C substituting for Si at the coincidence interface of Pnma NiSi(010) with two sheets of graphene, one solute atom per 1.13 nm², matched at 4:21 surface cells, rotated by 12.6°, graphene strained by 2.4% and 1% / rev-vdW-DF2 (remark: not checked against measurements; an idealized interface, with no sites tried inside the graphene; a lower, rearranged form isn't counted; the solute relaxes over 1 Å off that site) / segregation energy at the most stable site, relative to a substitutional site in bulk NiSi (negative = favorable segregation): -1.46 eV